The (001) facet of FeSi-type RuSi (space group P213, #198) (4.7 Å film) was studied in PBE, where its surface energy σ equals 2.13 J m-2.
Within PET-OMat-S (machine-learned potential), Co2Pd (space group Immm) is found to have a volume per atom of 12.5 Å3/atom.
A film, in (111) orientation, of Ni3Cu (about 8 Å thick, with Ag for the outermost Cu) was studied in r²SCAN, where its net magnetization equals 0.47 μB/atom.
Within MACE-MPA-0 (machine-learned potential), GaIn3P4 (space group Cm, #8) is found to have a formation energy per atom of -0.26 eV/atom.
Ge2Ga2Te5 (space group P-3m1, #164) was studied in r²SCAN, where its calculated E_gap equals 0.00 eV.
Within WC, a (100) film of InBi (about 12 Å thick, with Sb for the outermost Bi) is found to have a work function of 4.06 eV.
Within PBE, a V(Al) (q = 0) center (site 2 of 3) in Al3Ga2Sb5 (space group Cm, #8) (30-atom cell) is found to have an average outward movement of the atoms coordinating the defect site of -0.283 angstrom and a maximum atomic displacement in the host lattice of 0.336 angstrom.
Within MACE-MPA-0 (machine-learned potential), a neutral O interstitial in Ti4C3N (space group Pm-3m) (32-atom cell, from the pure elements) is found to have an E_f of 1.36 eV.
Within LDA, CrSiTe3 (space group R-3, #148) (remark: doubtful: it includes the strain energy of another functional's geometry) is found to have a formation energy per atom of -0.10 eV/atom.
FeCrO3 (space group R32, #155) was studied in PBEsol, where its largest local magnetic moment (spin contribution) equals 3.503 μB.
Within PBE+D3(BJ), the (110) facet of B3 MgSe (6.3 Å film) is found to have an ionization potential (IP) of 5.92 eV.
A V(Cu) (q = 0) center in C15b Laves phase SnCu4Mg (24-atom cell) was studied in PBEsol, where its electronic density of states near the Fermi level (within about 0.4 eV) equals 0.292 states/eV per atom.